Computed values

According to r2SCAN, against HSE06's band edges, C at the O position in tetragonal yttrium oxide fluoride has a defect-related photoluminescence (PL) peak energy of 2.26 eV and a classical capture barrier height in the configuration coordinate diagram of 0.95 eV.